Compound, Space group, System, Functional, ΔE_F* (r2SCAN) [eV]
NiCoTe4, P2/m, "(100) surface, slab: large", r²SCAN, 0.35
CrB-type HfAl(0 0 1) slab, -, slab: large, r²SCAN, -2.63
Ru2Pt3Au2(1 0 0) slab, "Pnma, no. 62", -, r²SCAN, 1.32
Pd2CuSb(1 1 0) slab, "Fm-3m, no. 225", slab: large, r²SCAN, -0.14